Computed values

We ran r²SCAN on monoclinic Ac2AsLi6P3 (space group Cm) and found that its formation enthalpy is -1.13 eV/atom.
We ran OFR2 on IrB (space group Pnma) (remark: doubtful) and found that its formation enthalpy is -0.23 eV/atom.